crystal & case & method & remark & lower limit of log10 of the uptake-rate ratio Ru(0001)/SiO$_2$ at 150 °C & lower limit of log10 of the uptake-rate ratio Ru(0001)/SiO$_2$ at 250 °C & lower limit of log10 of the uptake-rate ratio Ru(0001)/SiO$_2$ at 350 °C & upper limit of log10 of the uptake rate on Ru(0001) over that on SiO$_2$ at 150 °C & upper limit of log10 of the uptake rate on Ru(0001) over that on SiO$_2$ at 250 °C & upper limit of log10 of the uptake rate on Ru(0001) over that on SiO$_2$ at 350 °C \\
\hline
bare Ru(0001) versus amorphous SiO2 with 4.1 OH per nm² & initial uptake of RuO4 after the inhibitor butanal (100 Pa; a full layer wherever it stays), precursor at 10 Pa & transition-state theory on rev-vdW-DF2//r2SCAN+rVV10 (no better than guessing on published processes) & this method missed its lab check on sticking probabilities; first steps on ideal surfaces, not a film's selectivity; one patch of a glass that a learned potential made; the limits are for a further step that takes 1 s or no time; the slab has a lower form; this approach missed its lab check on selectivity & 11.3 & 9.2 & 7.5 & 23.8 & 21.6 & 19.8 \\